Calculated properties

1. Pt2IrRh2Co2 (space group C2/m): DFT-r2SCAN states at Fermi level with spin-orbit coupling 1.03 per eV per atom, cohesive energy with spin-orbit coupling 5.22 eV/atom
2. Pd3Ag2Te8 (space group C2/m): r2SCAN+rVV10 states at Fermi level with spin-orbit coupling 0.45 per eV per atom